{"compound": "LaCoAl", "space_group": "#12", "method": "r2SCAN-L", "density of states within about 0.2 eV of the Fermi level [states/eV per atom]": 0.672}
{"compound": "InGaAsSb", "space_group": "P2221", "method": "DFT-PBEsol", "energy of formation [eV per atom]": -0.1}
{"compound": "DyAu2In", "space_group": "Fm-3m", "system": "(110) surface, 4.9 Å film", "method": "DFT-HSE06", "net moment [μB per atom]": 1.3}
{"compound": "Y4Sc3", "space_group": "#139", "method": "DFT-PBEsol", "density of states within about 0.2 eV of the Fermi level [states/eV per atom]": 1.672, "shear modulus (Hill average) [GPa]": 23.45, "Young's modulus (Hill average) [GPa]": 60.12, "elastic constant C11 [GPa]": 83.35, "elastic constant C12 [GPa]": 14.77, "elastic constant C13 [GPa]": 39.05}
{"compound": "Ba3La4O9", "space_group": "#146", "system": "Lu_{La} center (site 4 of 4), 1 in every 8 substituted", "method": "DFT-PBEsol", "substitution energy [eV]": -0.9}
{"compound": "Hf2NbIr9", "space_group": "P-3m1", "method": "DFT-HSE06", "density of states within about 0.4 eV of the Fermi level [states/eV per atom]": 0.371, "shear modulus (Hill average) [GPa]": 210.2, "Young's modulus (Hill average) [GPa]": 518.6, "energy of mixing from NbIr3 and HfIr3 in the Pm-3m structure [meV/atom]": -17.45, "Poisson's ratio (Hill average)": 0.234, "longitudinal speed of sound in a polycrystal [km/s]": 5.481}
{"compound": "NiAu2Sb6", "space_group": "#162", "method": "DFT-PBEsol", "lowest optical phonon at the zone centre (negative if imaginary) [cm⁻¹]": 52.48}
{"compound": "Mg2HfTiN4", "space_group": "P2/m", "system": "Zr substituting for Hf, 1 in 4", "method": "vdW-DF-C09", "calculated widest gap near the Fermi level [eV]": 0.568, "calculated gap between filled and empty levels [eV]": 0.568}
{"compound": "C40 tantalum digermanide", "system": "(11-20) face, 9.1 Å slab", "method": "DFT-HSE06", "remark": "doubtful: it includes the strain energy of another functional's geometry", "surface energy [J/m²]": 1.6}
{"compound": "Mg3La3Pt2Pd", "space_group": "P-62m", "system": "(10-10) surface, 6.6 Å film", "method": "DFT-PBEsol", "density of states within about 0.2 eV of the Fermi level [states/eV per atom]": 0.751}
{"compound": "Sc2V2GeSi", "space_group": "P4mm", "system": "Sb substituting for Ge, 1 in 4", "method": "DFT-r2SCAN", "density of states within about 0.4 eV of the Fermi level [states/eV per atom]": 0.617, "spin polarisation near the Fermi level [%]": 3.67, "net spin moment of the cell [μB]": 4.935, "largest spin moment on one atom [μB]": 0.285}
{"compound": "Sc3P", "space_group": "Pnma", "system": "(010) surface, 12.4 Å film", "method": "DFT (LDA)", "remark": "doubtful: it includes the strain energy of another functional's geometry", "surface energy [J/m²]": 1.7}
{"compound": "Mn (manganese metal)", "space_group": "#194", "system": "V_{Mn} (q = 0) center (site 2 of 2), supercell size: 36 atoms, reference: pure elements", "method": "r2SCAN+rVV10", "defect formation energy [eV]": 2.8}
{"compound": "Ti3RhIr8", "space_group": "#10", "method": "DFT-r2SCAN", "density [g/cm³]": 17.34, "mean distance to the nearest neighbour [Å]": 2.716, "lattice constant a [Å]": 5.443, "lattice constant b [Å]": 3.846, "lattice constant c [Å]": 8.601, "β of the conventional cell [°]": 108.3}
{"compound": "NiAl3", "space_group": "Pmmm", "system": "Zn substituting for Al (next to 10 Al and 2 Ni), 1 in 24", "method": "optB88-vdW", "density of states within about 0.4 eV of the Fermi level [states/eV per atom]": 0.378}
{"compound": "MnPd12Au3", "space_group": "P4/mmm", "system": "neutral Pd-on-Au antisite (site 1 of 2), 32-atom cell", "method": "DFT-r2SCAN", "remark": "doubtful", "spin polarisation near the Fermi level [%]": -18.21, "net spin moment of the cell [μB]": 14.55}
{"compound": "NaCd2GaO4", "space_group": "#121", "system": "O_{i} (q = 0) center, supercell size: 40 atoms, reference: pure elements", "method": "r2SCAN+D3(BJ)", "defect formation energy [eV]": 1.3}
{"compound": "RhAuCuZn", "space_group": "#216", "system": "V_{Zn} (q = 0) center, supercell size: 32 atoms, reference: pure elements", "method": "DFT-r2SCAN", "defect formation energy [eV]": 2.0}
{"compound": "HfNbTi3C5", "space_group": "#107", "system": "V_{Ti} (q = 0) center (site 2 of 3), supercell size: 50 atoms, reference: pure elements", "method": "DFT-PBEsol", "remark": "doubtful: the cell's symmetry or starting geometry may have kept it from a lower structure", "defect formation energy [eV]": 8.8}
{"compound": "LaScAgGa", "space_group": "F-43m", "system": "neutral Sc-on-La antisite, 32-atom cell, from the pure elements", "method": "MACE-MPA-0 (machine-learned potential)", "defect formation energy [eV]": -0.2}
{"compound": "Y6GeP2Se3", "space_group": "P-1", "system": "neutral Se vacancy (site 1 of 2), 36-atom cell, from the pure elements", "method": "SOGGA", "remark": "doubtful: it includes the strain energy of another functional's geometry", "defect formation energy [eV]": 4.3}
{"compound": "YbPtGe", "space_group": "Pnma", "system": "(001) surface, 14.9 Å film", "method": "TM", "remark": "doubtful", "density of states within about 0.2 eV of the Fermi level [states/eV per atom]": 0.503}
{"compound": "Mg2Ir2Al", "space_group": "#71", "system": "(010) face, 5.6 Å slab", "method": "DFT-PBEsol", "remark": "doubtful", "density of states within about 0.2 eV of the Fermi level [states/eV per atom]": 0.376}
{"compound": "double perovskite Ba2CdWO6", "system": "Li_{Cd} center, 1 in every 4 substituted", "method": "DFT-HSE06", "remark": "doubtful", "net spin moment of the cell [μB]": 1}
{"compound": "CsRbBr2F12", "space_group": "#166", "method": "DFT-r2SCAN", "volume [Å³ per atom]": 17}
{"compound": "Yb3InC", "space_group": "#221", "system": "Ge_{C} center, 1 in every 7 substituted", "method": "DFT-r2SCAN", "change in volume per atom [%]": 4.796}
{"compound": "Tl2AlGaSe4", "space_group": "#121", "method": "MS0", "hole mass (harmonic mean over directions) [m_e]": 0.606}
{"compound": "Cr6Rh5Pt", "space_group": "#71", "method": "DFT-PBEsol", "remark": "doubtful", "density of states within about 0.4 eV of the Fermi level [states/eV per atom]": 1.071, "spin polarisation near the Fermi level [%]": 3.12}
{"compound": "Hf6MoAl", "space_group": "#139", "system": "(100) face, 11.3 Å slab", "method": "N12", "work function [eV]": 3.8}
{"compound": "Cd2SSe", "space_group": "#115", "system": "Te_{Se} center, 1 in every 8 substituted", "method": "DFT-r2SCAN", "lattice constant a [Å]": 4.273, "lattice constant c [Å]": 12.01, "mean distance from the doped site to its 4 nearest neighbours [Å]": 2.785, "change in volume per atom [%]": 1.299}
{"compound": "MgYRh", "space_group": "#189", "system": "(10-10) face, 6.3 Å slab", "method": "optB88-vdW", "work function [eV]": 3.4}
{"compound": "TiS3 (titanium trisulfide)", "system": "Ti_{S} (q = 0) center (4-fold site) in a sheet, supercell of 32 atoms, under titanium-rich conditions", "method": "DFT-PBEsol", "defect formation energy [eV]": 0.8}